When monoclinic Ta3Ti2Si4 in P21/c is calculated with r2SCAN+SOC, the mean atomic volume is 15.6 Å³/atom.

When monoclinic Mo4Te7Se in Cm (-2.4% biaxial strain in the (100) plane) is calculated with rev-vdW-DF2, the mean atomic volume is 23.9 Å³/atom.

We ran DFT (PBEsol) on orthorhombic Ti7ZrN4 in Amm2 and found that its mean atomic volume is 12.5 Å³/atom.

When ZrHfSe2Te2 in P2/m is calculated with r2SCAN+rVV10+SOC, the mean atomic volume is 28.4 Å³/atom.